Ba4Pt2Zn3 (C2/m) by r²SCAN -> magnetic moment per atom 0.00 Bohr magnetons per atom
6H-perovskite LiBa3Ir2O9, Mössbauer hyperfine parameters of 193Ir by r²SCAN -> quadrupolar splitting for Ir 2.18 mm/s, EFG tensor eigenvalue Vzz for Ir 14.0 ×10²¹ V/m², asymmetry parameter of the electric field gradient at Ir 0.26
amorphous Sb21Si5Se74 by a learned potential (remark: the network and its density may be an artifact of the potential) -> mean coordination number 2.367
CuCdGaS3 (Cm) by r²SCAN -> rms atomic displacement of copper per Cartesian direction at 298 K 0.130 Å, rms atomic displacement of cadmium per Cartesian direction at 298 K 0.121 Å, rms atomic displacement of gallium per Cartesian direction at 298 K 0.098 Å, rms atomic displacement of sulfur per Cartesian direction at 298 K 0.099 Å
CoRhTaO6 (P42nm) by r²SCAN+U -> magnetization 0.13 T, DOS spin polarization at EF -100 %
CeNi2B2C (I4/mmm) by r²SCAN -> first (lowest) plasmon energy 14.62 eV, energy width ΔE of the hyperbolic window 0.00 eV
rutile SnO2 (P42/mnm), interstitial Ti, in the growth that favours it most by r²SCAN with HSE06 band edges (remark: further charges may be stable) -> defect formation energy with EF halfway between the VBM and CBM -0.20 eV
TiFeNiSn (F-43m) by r²SCAN+SOC -> magnetocrystalline anisotropy constant -0.093 MJ/m³, magnetocrystalline anisotropy (MCA) -0.033 meV per magnetic atom
Cs6I5 (C2/m) by r²SCAN+rVV10 -> magnetic moment per atom 0.00 Bohr magnetons per atom
MnIn3Br5 (I4/mcm) by r²SCAN+SOC -> Mn orbital magnetic moment (spin quantization axis along c) 0.012 Bohr magnetons, orbital moment of Mn for a-axis magnetisation 0.015 Bohr magnetons
Fe75B20Zr5 glass by r²SCAN (remark: a learned potential made the glass; the density missed its lab check) -> elastic modulus (E) 167.316 GPa, mean coordination by solid-angle shells 12.175, mean bond length by solid-angle shells 2.502 Å
K5OsO6 (C2/m), Mössbauer hyperfine parameters of 189Os by r²SCAN -> e²qQ for Os 13.11 mm/s, EFG tensor eigenvalue Vzz for Os 18.4 ×10²¹ V/m², asymmetry parameter of the electric field gradient at Os 0.03
KCr4VSe8 (P-1) by r²SCAN -> average Bader charge of K 0.85 e, average Bader charge of Cr 1.25 e, average Bader charge of V 1.42 e, average Bader charge of Se -0.91 e
MgZnS2 (Cm) by r²SCAN -> maximum phonon gap width Δω_max 17 cm^-1
AgBi3Te5 (C2/m), vacancy on the tellurium sublattice, 4i position, fractional coordinates 0.34, 0, 0.76 by HSE06 (remark: further charges may be stable) -> (+2/0) defect level above the top of the valence band 0.17 eV, (+2/0) defect level below the bottom of the conduction band 0.43 eV
C4H5LiO2 (C2/c), electrons by r²SCAN+SOC (remark: The electrons are so heavy that they may hop rather than move in bands, which the calculation assumes) -> maximum S²σ/τ at 300 K 9.1 ×10¹⁰ W/(m K² s), maximum S²σ/τ at 600 K 9.0 ×10¹⁰ W/(m K² s), maximum S²σ/τ at 900 K 7.6 ×10¹⁰ W/(m K² s)